DFT results

With DFT-r2SCAN, we obtain for MgLaPt₂Al₂ (P-3m1) a c-axis resistivity–mean free path product of 32.35 10⁻¹⁶ Ω m². With DFT-HSE06, we obtain for Rb2TeCl4I2 (I4/m) (remark: doubtful: it includes the strain energy of another functional's geometry) a heat of formation of -1.17 eV/atom. With DFT-PBEsol, we obtain for Ti₃Fe₂Zn (P4/mmm) (pressure: 7.5 GPa) a lowest zone-centre optic mode frequency (negative when imaginary) of 98.57 cm-1. With vdW-DF, we obtain for MgTe (R-3m) (under uniaxial strain of +2% in the [11-20] direction) (remark: without LO-TO splitting) an ω_max(Γ) of 241 cm-1. Calculations on TiWCN (I41md) with DFT-PBEsol yield a B0 of 329 GPa. Calculations on SrNi₂Al₃ (P6/mmm) with SevenNet-l3i5 (machine-learned potential) (remark: without LO-TO splitting) yield an ω_max(Γ) of 350 cm-1. With HSE03, we obtain for CsCu₄P₃ (R-3m) an average DOS within approximately ±0.2 eV of the Fermi level of 0.407 states/eV per atom. Calculations on BaAg₂SiS₃Se (P1) with optB88-vdW yield a hole effective mass mh* harmonically averaged over directions of 0.449 m_0. Calculations on GeSi6C (R3m) with DFT-r2SCAN yield a theoretical E_gap of 0.00 eV. Calculations on MgMn₃Se₂Te₂ (P3m1) (pressure: 8 GPa) with DFT-PBEsol yield an average DOS within approximately ±0.2 eV of the Fermi level of 0.526 states/eV per atom, a near-EF spin polarization of -5.51 % and a max. atomic spin moment ms of 3.121 μB. With DFT-r2SCAN, we obtain for InAl₅P₆ (C222) a crystal density of 2.837 g cm⁻³, a mean nearest-neighbor separation of 2.384 Å, a cell parameter a of 5.541 Å, a unit-cell edge length b of 16.61 Å, a lattice parameter c of 5.540 Å and a mean distance between the phosphorus site and the 4 closest atoms of 2.400 Å. Calculations on AlPbO₃ (P-31m) with SCAN yield a hole effective mass mh* harmonically averaged over directions of 0.148 m_0. Calculations on Mn₅Fe (P-62m) with MEAM (force field) (remark: without LO-TO splitting) yield an ω_max(Γ) of 238 cm-1. Calculations on LiHfNO (P-6m2) with PET-MAD-S 1.6 (machine-learned potential) (remark: without LO-TO splitting) yield an ω_max(Γ) of 629 cm-1. With r²SCAN+D3(BJ)-ATM, we obtain for KNbO₃ (P4mm) (under uniaxial strain of +2% in the [001] direction) a theoretical E_gap of 2.03 eV. Calculations on HfMo₃N₄ (I4/mmm) with DFT (LDA) (remark: doubtful: it includes the strain energy of another functional's geometry) yield a heat of formation of -0.91 eV/atom. Calculations on SrLaIr₄Ge₄ (Cmmm) with LDA+U yield an average DOS within approximately ±0.2 eV of the Fermi level of 0.358 states/eV per atom. With DFT-r2SCAN, we obtain for CsCoS2 (Immm) (-2.4% uniaxial strain along [001]) a cell parameter a of 5.401 Å, a unit-cell edge length b of 7.237 Å, a lattice parameter c of 11.85 Å, a crystal density of 3.669 g cm⁻³, a mean nearest-neighbor separation of 2.529 Å and a shortest Cs–neighbor distance in the first coordination shell of 3.462 Å. With DFT-r2SCAN, we obtain for LiHTe (Ama2) (remark: without LO-TO splitting) an ω_max(Γ) of 2089 cm-1. Calculations on YMn₂GeSi (I4mm) with DFT-r2SCAN yield an average DOS within approximately ±0.2 eV of the Fermi level of 0.578 states/eV per atom, a near-EF spin polarization of -18.28 % and a max. atomic spin moment ms of 2.627 μB. With PET-OMAD-S (machine-learned potential), we obtain for LaZnSi (P-6m2) (ε_biax = +1% in the (0001) plane) a lowest zone-centre optic mode frequency (negative when imaginary) of 78.51 cm-1. Calculations on TaMoIr₂ (I-4m2) with DFT-HSE06 yield an atomic volume of 15.2 Å³ per atom. Calculations on SnHfO₃ (R3m) (ε_biax = -3% in the (0001) plane) with DFT-r2SCAN (remark: without LO-TO splitting) yield an ω_max(Γ) of 656 cm-1. Calculations on Ti2Mo2C3 (I4/mmm) with PET-OMat-S (machine-learned potential) yield a lowest zone-centre optic mode frequency (negative when imaginary) of 175.2 cm-1.